Computed values

formula  space group  theory  Poisson's ratio (Hill average)  longitudinal speed of sound in a polycrystal [km/s]  transverse speed of sound in a polycrystal [km/s]  elastic Debye temperature [K]
AgNi₄La  No. 216  r2SCAN  0.335  4.682  2.332  317.9
AlRu₄Nb  No. 216  PBEsol  0.404  5.779  2.319  317.7
Al₃MnSr  No. 221  PBEsol  0.257  5.979  3.418  417.0
HgBaNaSb  No. 216  r2SCAN  0.331  2.603  1.310  136.8